Simulation summary

Within r2SCAN, GaTaO₄ in C2/m is found to have a static permittivity of 12.3.